Calculated properties

Formula	Symmetry	System	Theory	Remark	Surface energy [J/m2]
AuPO4	C2/c	(111) surface	DFT (r2SCAN)	-	0.93
Sr₆BiS₂ClF₁₀	I4mm, no. 107	(105) slab	r2SCAN+rVV10	-	0.66
Te₄I	R-3m, no. 166	(0001) slab	r2SCAN+rVV10	perhaps lowered by a distortion	0.19
Ba4PdAs2	I-42d	(100) surface	r2SCAN+rVV10	-	0.64